Formula & Space group & Theory & Remark & Result & measured \\
\hline
TiVGe2Si2 & F222 & PET-MAD-S 1.6 (machine-learned potential) & - & GH 109.5 GPa; Young's modulus E in the Hill approximation 259.8 GPa & - \\
ordered AlSb0.2P0.2As0.6 & Cm & PET-MAD-S 1.6 (machine-learned potential) & - & GH 38.51 GPa; Young's modulus E in the Hill approximation 96.53 GPa; maximum zone-centre vibrational frequency of the computational cell 401.6 cm-1; enthalpy of mixing ΔH_mix from the Cm end members Al5P2As3 and Al5Sb2As3 11.70 meV per atom; Poisson's ratio νH in the Hill approximation 0.253; estimated Vickers hardness (empirical correlation) 5.814 GPa & - \\
InGa5P3As3 & Cm & GFN1-xTB (tight binding) & - & GH 33.08 GPa; Young's modulus E in the Hill approximation 84.94 GPa; maximum zone-centre vibrational frequency of the computational cell 334.1 cm-1; enthalpy of mixing ΔH_mix from the Cm end members In2PAs and Ga2PAs -92.67 meV per atom; Poisson's ratio νH in the Hill approximation 0.284; estimated Vickers hardness (empirical correlation) 4.995 GPa & - \\
WMoGeSi3 & Amm2 & PET-MAD-S 1.6 (machine-learned potential) & - & GH 164.6 GPa; Young's modulus E in the Hill approximation 383.1 GPa & - \\
RuIrZnSn & P4mm & PET-MAD-S 1.6 (machine-learned potential) & - & GH 87.79 GPa; Young's modulus E in the Hill approximation 228.5 GPa; C11 296.8 GPa; C12 140.0 GPa; C13 134.5 GPa; C33 314.2 GPa & - \\
TaNb4VN6 & P-6 & MACE-MPA-0 (machine-learned potential) & - & GH 82.99 GPa; Young's modulus E in the Hill approximation 225.5 GPa; C11 381.6 GPa; C12 237.7 GPa; C13 173.4 GPa; C33 462.4 GPa & - \\
Ni2Cu3 & C2/m & EAM (force field) & - & GH 61.28 GPa; Young's modulus E in the Hill approximation 162.3 GPa; Poisson's ratio νH in the Hill approximation 0.325; polycrystalline P-wave velocity 5.181 km s⁻¹; S-wave velocity of the polycrystalline material 2.640 km s⁻¹; elastic Debye temperature θD 388.7 K & - \\
ordered Nb0.5Ta0.5VO4 & Pm & SevenNet-0 (machine-learned potential) & - & GH 52.64 GPa; Young's modulus E in the Hill approximation 138.7 GPa; maximum zone-centre vibrational frequency of the computational cell 737.5 cm-1 & - \\
Ti4FeCo3 & Im-3m & PET-OMat-S (machine-learned potential) & - & GH 65.23 GPa; Young's modulus E in the Hill approximation 172.1 GPa; maximum zone-centre vibrational frequency of the computational cell 288.5 cm-1; enthalpy of mixing ΔH_mix from the Pm-3m end members TiFe and TiCo 2.214 meV per atom; Poisson's ratio νH in the Hill approximation 0.319; polycrystalline P-wave velocity 6.051 km s⁻¹ & - \\
CdInAlO4 & Imma & SevenNet-0 (machine-learned potential) & - & GH 50.94 GPa; Young's modulus E in the Hill approximation 136.7 GPa; maximum zone-centre vibrational frequency of the computational cell 626.6 cm-1 & - \\
MnFe2Co & P2/m & MACE-MPA-0 (machine-learned potential) & - & GH 76.95 GPa; Young's modulus E in the Hill approximation 198.5 GPa & - \\
SnSi2GeO8 & Pmmm & MACE-MPA-0 (machine-learned potential) & - & GH 132.3 GPa; Young's modulus E in the Hill approximation 330.9 GPa; maximum zone-centre vibrational frequency of the computational cell 907.0 cm-1 & - \\
TiSiC2 & P3m1 & PET-MAD-S 1.6 (machine-learned potential) & - & GH 97.65 GPa; Young's modulus E in the Hill approximation 249.7 GPa; C11 354.4 GPa; C12 128.9 GPa; C13 125.6 GPa; C33 246.4 GPa & - \\
B1 ZnO & - & MACE-MPA-0 (machine-learned potential) & - & GH 67.04 GPa; Young's modulus E in the Hill approximation 179.2 GPa; C11 241.7 GPa; C12 153.1 GPa; C44 88.49 GPa; Poisson's ratio νH in the Hill approximation 0.337 & ZnO (P63mc): shear modulus 44.2 GPa, Young's modulus 120 GPa (303 K); ZnO (zincite, P63mc): Poisson's ratio 0.357 (polycrystal, 298 K, 99% dense, ultrasonic interferometry) \\
Cd2V2O7 & C2/m & DFT-LDA & - & GH 28.91 GPa; Young's modulus E in the Hill approximation 79.38 GPa; Poisson's ratio νH in the Hill approximation 0.373; polycrystalline P-wave velocity 5.368 km s⁻¹; S-wave velocity of the polycrystalline material 2.417 km s⁻¹; elastic Debye temperature θD 341.8 K & - \\
ordered In0.5Ga0.5P0.25Sb0.75 & C2 & PET-MAD-S 1.6+D3(BJ) (machine-learned potential) & - & GH 27.98 GPa; Young's modulus E in the Hill approximation 71.19 GPa; maximum zone-centre vibrational frequency of the computational cell 331.1 cm-1; Poisson's ratio νH in the Hill approximation 0.272; estimated Vickers hardness (empirical correlation) 4.225 GPa; polycrystalline P-wave velocity 4.024 km s⁻¹ & - \\
ordered GaSb0.25As0.75 & P-43m & MACE-MPA-0 (machine-learned potential) & - & GH 27.67 GPa; Young's modulus E in the Hill approximation 70.84 GPa; enthalpy of mixing ΔH_mix from the F-43m end members GaSb and GaAs 21.41 meV per atom; Poisson's ratio νH in the Hill approximation 0.280; estimated Vickers hardness (empirical correlation) 4.178 GPa; polycrystalline P-wave velocity 4.190 km s⁻¹ & - \\
ordered Sn0.3Ge0.7 & Cm & SevenNet-l3i5 (machine-learned potential) & - & GH 17.34 GPa; Young's modulus E in the Hill approximation 46.95 GPa & - \\
ordered In0.5Al0.5Sb0.5As0.5 & P3m1 & r2SCAN+D3(BJ) & - & GH 29.95 GPa; Young's modulus E in the Hill approximation 76.78 GPa; C11 102.5 GPa; C12 41.39 GPa; C13 29.14 GPa; C33 123.5 GPa & - \\
CsRbCaZnBr6 & F-43m & GGA-PBE & - & GH 10.29 GPa; Young's modulus E in the Hill approximation 26.94 GPa; maximum zone-centre vibrational frequency of the computational cell 185.7 cm-1 & - \\
Fe2RuCo3Ni6 & Cm & MACE-MPA-0 (machine-learned potential) & - & GH 87.83 GPa; Young's modulus E in the Hill approximation 227.8 GPa; maximum zone-centre vibrational frequency of the computational cell 241.3 cm-1; enthalpy of mixing ΔH_mix from the R3m end members FeCoNi2 and RuCoNi2 -1.515 meV per atom; Poisson's ratio νH in the Hill approximation 0.297; polycrystalline P-wave velocity 5.805 km s⁻¹ & - \\
Ni2Cu5 & C2/m & MEAM (force field) & - & GH 62.03 GPa; Young's modulus E in the Hill approximation 164.2 GPa & - \\
In4Sb2AsP & P-42m & GGA-PBE & doubtful & GH 19.51 GPa; Young's modulus E in the Hill approximation 51.13 GPa; Poisson's ratio νH in the Hill approximation 0.310; estimated Vickers hardness (empirical correlation) 2.946 GPa; polycrystalline P-wave velocity 3.667 km s⁻¹; S-wave velocity of the polycrystalline material 1.923 km s⁻¹ & - \\
ordered Hf0.75Ti0.25Si2 & C222 & PET-OMat-S (machine-learned potential) & - & GH 89.45 GPa; Young's modulus E in the Hill approximation 218.8 GPa; maximum zone-centre vibrational frequency of the computational cell 368.7 cm-1; enthalpy of mixing ΔH_mix from the Fddd end members TiSi2 and HfSi2 15.25 meV per atom & - \\
Cd3Pr & Fm-3m & MACE-MPA-0 (machine-learned potential) & not the ground state & GH 22.01 GPa; Young's modulus E in the Hill approximation 57.65 GPa; C11 72.09 GPa; C12 39.70 GPa; C44 27.02 GPa; Poisson's ratio νH in the Hill approximation 0.310 & - \\
ordered In0.5Ga0.5S0.25Se0.75 & P3m1 & SevenNet-l3i5+D3(BJ) (machine-learned potential) & - & GH 11.88 GPa; Young's modulus E in the Hill approximation 31.76 GPa; C11 68.94 GPa; C12 36.73 GPa; C13 14.10 GPa; C33 42.36 GPa & - \\
Si3As4 & P-43m & revPBE+D3(BJ) & - & GH 48.81 GPa; Young's modulus E in the Hill approximation 118.2 GPa; C11 113.6 GPa; C12 45.53 GPa; C44 62.12 GPa; Poisson's ratio νH in the Hill approximation 0.211 & - \\
Hf5GeN8 & R-3m & PET-OMat-S+D3(BJ) (machine-learned potential) & - & GH 74.86 GPa; Young's modulus E in the Hill approximation 200.8 GPa; maximum zone-centre vibrational frequency of the computational cell 824.3 cm-1; enthalpy of mixing ΔH_mix from the Fd-3m end members Ge3N4 and Hf3N4 106.6 meV per atom; Poisson's ratio νH in the Hill approximation 0.341; polycrystalline P-wave velocity 5.545 km s⁻¹ & - \\
Ga3BNP3 & Amm2 & GGA-PBEsol & doubtful & GH 75.57 GPa; Young's modulus E in the Hill approximation 186.3 GPa; Poisson's ratio νH in the Hill approximation 0.233; estimated Vickers hardness (empirical correlation) 11.41 GPa; polycrystalline P-wave velocity 7.044 km s⁻¹; S-wave velocity of the polycrystalline material 4.156 km s⁻¹ & - \\
Ni2ZnGa & P4/mmm & SevenNet-0 (machine-learned potential) & doubtful: it relaxed to a cell whose proportions differ from the given one's by over 8% & GH 28.32 GPa; Young's modulus E in the Hill approximation 79.81 GPa; C11 176.1 GPa; C12 120.8 GPa; C13 142.4 GPa; C33 156.0 GPa & - \\
CoCu2 & I4/mmm & MEAM (force field) & - & GH 61.95 GPa; Young's modulus E in the Hill approximation 164.5 GPa; C11 254.5 GPa; C12 81.38 GPa; C13 136.5 GPa; C33 216.1 GPa & - \\
FeCoPtNi & Pmmm & PET-OMat-S (machine-learned potential) & - & GH 96.52 GPa; Young's modulus E in the Hill approximation 245.3 GPa & - \\